Te on Sb's site in ZnAlSbTe in R3m was studied in r2SCAN+rVV10 with HSE06 band edges, where its zero phonon line (hole capture at charge -1) equals 1.46 eV, its relaxation energy (hole capture at charge -1) equals 0.28 eV, its mean phonon energy (hole capture at charge -1) equals 18 meV, its lower bound on the Huang Rhys factor (hole capture at charge -1) equals 15.2, its classical barrier to nonradiative capture (hole capture at charge -1) equals 1.26 eV and its emission peak if radiative (hole capture at charge -1) equals 1.19 eV.
Within r2SCAN meta-GGA, a Ti3TaO8(001) slab in #3 (outermost layer 2 O, subsurface Ti, Ti, 2 O, 2 O and Ti, from the bulk band edges) is found to have an ionization energy of 4.5 eV.
Within r2SCAN meta-GGA, the (10-1) surface of TiV3O9 in C2/c (ending in O over O) is found to have a work function of 6.2 eV.
Within r2SCAN+rVV10 with HSE06 band edges, interstitial Li in 1T-ZrS2 in P-3m1 (in the growth that favours it most) is found to have a formation energy with Fermi level at valence band top (charge +1) of -1.39 eV and a formation energy with Fermi level at valence band top (charge 0) of 0.27 eV.
The (110) surface of AgMnSnS4 in Imma (ending in half a plane of Ag over S, from the bulk band edges) was studied in HSE06 hybrid DFT, where its ionization energy equals 6.3 eV.
Within r2SCAN with HSE06 band edges, F on Te's site in SrCuTeF in P4/nmm is found to have a zero phonon line (electron capture at charge +1) of 1.32 eV, a relaxation energy (electron capture at charge +1) of 0.78 eV, a mean phonon energy (electron capture at charge +1) of 5 meV, a lower bound on the Huang Rhys factor (electron capture at charge +1) of 166.0, a classical barrier to nonradiative capture (electron capture at charge +1) of 0.09 eV and an emission peak if radiative (electron capture at charge +1) of 0.54 eV.
Within r2SCAN with HSE06 band edges, a beryllium-for-boron substitution (Be(B)) in Mg8B5N10I in #74 (Wyckoff site 8h, x = 0, y = 0.11, z = 0.1) (remark: further charges may be stable) is found to have a zero phonon line (electron capture at charge 0) of 2.45 eV, a relaxation energy (electron capture at charge 0) of 0.57 eV, a mean phonon energy (electron capture at charge 0) of 69 meV, a lower bound on the Huang Rhys factor (electron capture at charge 0) of 8.2, a classical barrier to nonradiative capture (electron capture at charge 0) of 1.56 eV and an emission peak if radiative (electron capture at charge 0) of 1.88 eV.
Within r2SCAN with HSE06 band edges, a vacancy on the strontium sublattice (V(Sr)) in Sr2Zn2O2SeS in #156 (Wyckoff position 1b at (1/3, 2/3, 0.49), growth conditions that minimize the defect formation energy) is found to have a formation energy with Fermi level in mid gap of 2.94 eV.